Computed values

Q: What does DFT-PBE give for Rh-site Pd (Pd_{Rh}) (next to 6 Rh and 6 Ti) in Ti3Rh5 (space group Pbam) (10% Pd substitution)?
A: The unit cell dimension a is 5.423 Å, the unit-cell edge length b is 10.56 Å, the lattice parameter c is 4.112 Å, the average of the 12 shortest interatomic distances from the doping site is 2.797 Å and the relative change in volume per atom is 0.623 %.

Q: What does DFT-PBEsol give for the (010) surface of BeVMn (space group Ama2) (7.7 Å film) (remark: doubtful)?
A: The surface energy is 3.3 J m⁻².